Calculated properties

adsorbate-free W (110) facet, surface W atom (bonded to H and 10 W, and to Si of the adsorbate; level with the adsorbate-free surface's top heavy atom; one of 3 alike) beside intact adsorbed SiH3(NiPr2), at a coverage of 0.88/nm² by r²SCAN on r²SCAN+rVV10 geometries (remark: partly dissociated, with a bond stretched by over 18%; at best metastable, as a reacted form is lower) → W Bader charge (ground state) 0.15 e, atoms-in-molecules (AIM) charge on W with the core vacancy present and its charge counted -0.48 e, initial-state W 4f7/2 CLS range over like atoms (max − min) 0.12 eV
HfZrO4 (space group Pc), W on Hf's site next to Y on Zr's site, polar orthorhombic phase, Hf and Zr in alternate (001) planes, charge +1, atom: W with 7 O at 1.84 to 2.24 Å, part of the defect by r²SCAN → net Bader charge on W in the ground state 3.05 e
tetragonal AlTiN$_{2}$ (space group I4$_{1}$/amd, #141), added W atom, ordered alloy, Al-site substitution by the kick-out mechanism by r²SCAN → W Bader charge 1.51 e, μ(W) 0.01 μ_B, relaxation volume ΔV$_{rel}$ 24.0 Å3, shortest tungsten-nitrogen distance 2.11 Å
2H-WS$_{2}$, tantalum-hydrogen pair ($\mathrm{Ta_{W}}$–$\mathrm{H_{i}}$), 2H polytype, at the measured lattice, charge 0, atom: W with 1 H at 1.83 Å and 6 S at 2.39 to 2.44 Å, 1.8 Å from the defect by r²SCAN → net Bader charge on W in the ground state 1.44 e, Bader charge difference Δq of W (defective minus pristine crystal) 0.08 e
additional tungsten atom in the amorphous TiB$_{2}$ matrix, atom relaxed after insertion at the largest voids, unweighted mean over sites by r²SCAN (remark: a learned potential made the glass) → net atomic charge of W from Bader analysis, saddle point of the easiest hop 0.47 e, W Bader volume in the transition state for the lowest-barrier migration hop 16.7 Å3, magnetic moment of W at the easiest hop's saddle 0 μ_B, W nearest-neighbor distance in the transition state of the easiest hop 2.15 Å
interstitial W impurity in hydrogenated silicon carbonitride dielectric (amorphous SiCN:H, [H] = 39 at.%), q = 0 e, averaged over the simulation cells by r²SCAN (remark: the glass is a bond-switching model; charge or spin leaves the guest in some cells; an electronic state is unsure; a saddle is unconfirmed) → Q$_{Bader}$(W) at the saddle point of the migration path 1.25 e, total magnetic moment at the transition state of migration 0.5 μ_B, distance between W and the closest neighboring atom in the activated state of migration 1.65 Å, deformation energy of the glass at the diffusion transition state 13.18 eV
cubic RuSi (space group Pm$\bar{3}$m, #221), tungsten diffusion via vacancies, replacing silicon, with a silicon-site vacancy as its partner by r²SCAN → net Bader charge of the W atom in the transition state 0.17 e, W magnetic moment at the saddle point 0 μ_B, transition-state relaxation volume 9.5 Å3, d$_{min}$(W-Si) at the TS 2.33 Å, d$_{min}$(W-Ru) at the TS 2.41 Å
bare monoclinic HfO2(001), W atom (bonded to 6 F, and to O of the surface) of intact adsorbed WF6, coverage 0.95 per nm² by r²SCAN on r²SCAN+rVV10 geometries (remark: the surface is metastable, as it has a lower form; at best metastable, as a reacted form is lower; a bond of the surface opens) → W Bader charge (ground state) 3.22 e